{"compound": "Ag2GeSTe2", "space_group": "Cmc2_1", "method": "MS-B86bl", "remark": "doubtful: it includes the strain energy of another functional's geometry", "formation energy from the elements [eV/atom]": -0.06}
{"compound": "PbPdY2", "space_group": "P2_1/m", "method": "PBEsol", "formation energy from the elements [eV/atom]": -0.74}